[LAK] Sc₃PbSe₄ (Pm3̄m) (remark: doubtful: it includes the strain energy of another functional's geometry): enthalpy of formation = -1.2 eV per atom
[PET-OMAD-S (machine-learned potential)] AlB2-type niobium diboride (P6/mmm): stiffness matrix element C44 = 219.7 GPa, maximum zone-centre vibrational frequency of the computational cell = 764.6 cm^-1, Poisson's ratio (Hill) = 0.207, polycrystalline P-wave velocity = 8.461 km/s, v_t (polycrystal) = 5.144 km/s, θ_D from elastic constants = 810.1 K; vs experiment: Debye temperature 606 K (calorimetric, low temperature, acoustic modes only convention, low-temperature heat capacity)
[r2SCAN] B2 YZn (Pm-3m), +2% biaxial strain in the (001) plane, other dimensions held: density of states N(E) averaged over approximately E_F ± 0.2 eV = 0.886 states/eV per atom, average Fermi velocity = 3.938 10⁵ m/s, directionally averaged bare plasma frequency = 4.529 eV, basal-plane Drude plasma energy ħω_p = 4.556 eV, Drude plasma energy ħω_p along the c axis = 4.475 eV, (ρλ)_avg over directions = 11.39 10⁻¹⁶ Ω m²
[mBJ] zinc germanium nitride (R3̄m), under biaxial strain of +2.4% in the (0001) plane, other dimensions fixed: m_e* = 0.37 m0
[PBEsol] GaYN₂ (P4̄m2) (remark: without LO-TO splitting): ω_max(Γ) = 601 cm^-1
[PBE0] AlPS4 (I-4): calculated electronic band gap = 4.1 eV
[PBEsol] Hf₃ZrN₄ (Pm3̄m): compression modulus = 282 GPa
[PBEsol] VRuSi (F-43m), on the lattice of VCoSi: average nearest-neighbour interatomic distance = 2.322 Å, average of the 8 shortest interatomic distances from the Ru site = 2.322 Å
[PBEsol] Zn₄S₃O (P4̄3m): volume per atom = 17 Å3/atom
[PBE] BeHg₃Te₄ (P4̄3m): energy of mixing ΔE_mix (reference states: HgTe and BeTe, both in space group F4̄3m) = 37.19 meV per atom
[PBEsol] antifluorite Na2Se (Fm-3m), +2% biaxial strain in the (110) plane: D_calc = 2.593 g/cm3, average nearest-neighbour interatomic distance = 2.940 Å, d_min(Se–first shell) = 2.940 Å, longest Se bond length in the first coordination shell = 2.985 Å, out-of-plane strain ε_⊥ for the (110) orientation = -1.315 %; vs experiment: unstrained Na2Se (Fm-3m): density 2.62 g/cm³ (298 K)
[LDA] In2GaN3 (I4/mmm), on the lattice of Sc2GaN3: calculated electronic band gap = 0.6 eV